Simulation summary

IrSi on Si(100), with Pd segregation | r2SCAN with HSE06 band edges (remark: this method failed its lab check) | E_c − E_F at the interface 0.66 eV | E_F − E_v at the interface 0.46 eV
monolayer SnSe2 supported on NbSe2 | r2SCAN+rVV10 with HSE06 band edges (remark: this method failed a lab check: a barrier's change between two contacts, against spectra) | E_c − E_F at the interface 0.623 eV | E_F − E_v at the interface 0.812 eV
Hf2Cu on AlN(10-10) | r2SCAN with HSE06 band edges (remark: this method failed its lab check) | E_c − E_F at the interface 2.35 eV | E_F − E_v at the interface 3.26 eV
bcc W(110) contact on cubic CdSe(110) | r2SCAN+rVV10 with HSE06 band edges (remark: this method failed a lab check: a barrier's change between two metals on one substrate) | E_c − E_F at the interface -0.41 eV | E_F − E_v at the interface 1.80 eV
Co2FeAl(110) contact on Mg2GeO4(110) | r2SCAN+rVV10 with HSE06 band edges (remark: this method failed a lab check: a barrier's change between two metals on one substrate) | E_c − E_F at the interface 1.85 eV | E_F − E_v at the interface 3.40 eV
Ti2O3(01-12) contact on Si3Ge(112) [diamond structure (110)] | r2SCAN+rVV10 with HSE06 band edges (remark: this method failed a lab check: a barrier's change between two metals on one substrate) | E_c − E_F at the interface 0.35 eV | E_F − E_v at the interface 0.47 eV
monolayer α-In2Se3 (octahedral In down) supported on 1T-TaS2 | r2SCAN+rVV10 with HSE06 band edges (remark: this method failed a lab check: a barrier's change between two contacts, against spectra) | E_c − E_F at the interface 0.014 eV | E_F − E_v at the interface 1.524 eV
Pm-3m PrMg(100) on I4mm BaSrTi2O6(110) [perovskite (100)] | r2SCAN+rVV10 with HSE06 band edges (remark: this method failed a lab check: a barrier's change between two metals on one substrate; 4f levels left out) | E_c − E_F at the interface 0.06 eV | E_F − E_v at the interface 3.24 eV
ZrOs on ZnO(0001) | r2SCAN with HSE06 band edges (remark: this method failed its lab check) | E_c − E_F at the interface -0.83 eV | E_F − E_v at the interface 3.33 eV
amorphous Si0.7Mg0.3O1.7 on GaN | r2SCAN with hybrid band edges (remark: a learned potential made the glass; this method failed a lab check: barrier for electrons) | conduction band offset (Si0.7Mg0.3O1.7 relative to GaN) 3.728 eV
Ti2AlC(0001) contact on Be2C(111) | r2SCAN+rVV10 with HSE06 band edges (remark: this method failed a lab check: a barrier's change between two metals on one substrate) | E_c − E_F at the interface 1.10 eV | E_F − E_v at the interface 0.81 eV
RuAl(110) on BaO(001) (rock salt structure) | r2SCAN+rVV10 with HSE06 band edges | E_c − E_F at the interface 1.36 eV
RuAl on AlSb(001) | r2SCAN with HSE06 band edges (remark: this method failed a lab check: a barrier's change between two contacts on one III–V crystal; this method failed a lab check: a barrier's change between two nitrides or other such compounds on Si or Ge) | E_c − E_F at the interface 1.10 eV | E_F − E_v at the interface 0.48 eV
α-FeSi2 on N-terminated diamond(100) | r2SCAN with HSE06 band edges (remark: this method failed its lab check) | E_c − E_F at the interface 2.83 eV | E_F − E_v at the interface 2.47 eV
Pt on ZnSe(001) | r2SCAN with HSE06 band edges (remark: this method failed a lab check: a barrier's change between two contacts on one III–V crystal; this method failed a lab check: a barrier's change between two nitrides or other such compounds on Si or Ge) | E_c − E_F at the interface 1.17 eV | E_F − E_v at the interface 1.12 eV; vs experimental value: Pt on ZnSe: Schottky barrier for electrons 1.4 eV (300 K, n-type)
LaSn3(110) contact on AlAs(110) | r2SCAN+rVV10 with HSE06 band edges (remark: this method failed a lab check: a barrier's change between two metals on one substrate) | E_c − E_F at the interface 0.92 eV | E_F − E_v at the interface 1.06 eV
Mo on AlGaAs2(001) | r2SCAN with HSE06 band edges (remark: this method failed a lab check: a barrier's change between two contacts on one III–V crystal; this method failed a lab check: a barrier's change between two nitrides or other such compounds on Si or Ge) | E_c − E_F at the interface 0.98 eV | E_F − E_v at the interface 0.76 eV
P6/mmm YB2(11-20) on I-42m Cu2CdGeSe4(001) | r2SCAN+rVV10 with HSE06 band edges (remark: this method failed a lab check: a barrier's change between two metals on one substrate) | E_c − E_F at the interface 0.10 eV | E_F − E_v at the interface 0.73 eV
TaRh3 on 6H-SiC(000-1) | r2SCAN with HSE06 band edges (remark: this method failed its lab check) | E_c − E_F at the interface 0.82 eV | E_F − E_v at the interface 2.09 eV
ZrRu on Si(110) | r2SCAN with HSE06 band edges (remark: this method failed its lab check) | E_c − E_F at the interface 0.51 eV | E_F − E_v at the interface 0.61 eV
PdTe on ZnSe(001) | r2SCAN with HSE06 band edges (remark: this method failed its lab check) | E_c − E_F at the interface 1.68 eV | E_F − E_v at the interface 0.61 eV
NiSi2(001) contact to Si(001) with phosphorus substituted for silicon at the interface, impurity sheet density 1.69×10¹⁴ cm⁻² | r2SCAN (remark: the Fermi level reaches a band edge; an idealized interface; this method failed its lab check) | Schottky barrier height for electrons -0.04 eV | SBH for holes 0.82 eV
R-3m MoB2(01-12) on I41/amd YVO4(100) | r2SCAN+rVV10 with HSE06 band edges (remark: this method failed a lab check: a barrier's change between two metals on one substrate) | E_c − E_F at the interface 0.37 eV | E_F − E_v at the interface 4.08 eV
Pd(001)/GaN(0001) contact | HSE06 (remark: the cell has a built-in field; an idealized interface; the same calculation in r2SCAN failed its lab check on Si and Ge) | Schottky barrier height for electrons 1.81 eV | SBH for holes 1.38 eV
Pb(111)/PbWO4(001) interface | r2SCAN+rVV10 with HSE06 band edges | E_c − E_F at the interface 0.76 eV
VN on 6H-SiC(0001) | r2SCAN with HSE06 band edges (remark: this method failed its lab check) | E_c − E_F at the interface 1.54 eV | E_F − E_v at the interface 1.37 eV
Ca5Si3 on Si(111), with segregated Zn | r2SCAN with HSE06 band edges (remark: this method failed its lab check) | E_c − E_F at the interface 0.59 eV | E_F − E_v at the interface 0.53 eV
B2O3 on top of monolayer WSe2 | r2SCAN with hybrid band edges (remark: a learned potential made the glass; this method failed its lab check) | conduction band offset (B2O3 relative to WSe2) 2.712 eV | valence band offset (barrier for holes) 5.909 eV
monolayer GaS supported on Sc(0001) | r2SCAN+rVV10 with HSE06 band edges (remark: the sheet didn't stay whole; this method failed a lab check: a barrier's change between two contacts, against spectra) | E_c − E_F at the interface 1.464 eV | E_F − E_v at the interface 1.81 eV
Nb on BP(110) | r2SCAN with HSE06 band edges (remark: this method failed a lab check: a barrier's change between two contacts on one III–V crystal; this method failed a lab check: a barrier's change between two nitrides or other such compounds on Si or Ge) | E_c − E_F at the interface 1.00 eV | E_F − E_v at the interface 0.95 eV
P4/mmm CoPt(101) on R-3 CrBr3(0001) | r2SCAN+rVV10 with HSE06 band edges (remark: this method failed a lab check: a barrier's change between two metals on one substrate) | E_c − E_F at the interface 0.67 eV | E_F − E_v at the interface 2.33 eV
P6/mmm LaZn5(10-10) on P-3m1 Er2O2Se(0001) | r2SCAN+rVV10 with HSE06 band edges (remark: this method failed a lab check: a barrier's change between two metals on one substrate; 4f levels left out) | E_c − E_F at the interface 1.21 eV | E_F − E_v at the interface 1.77 eV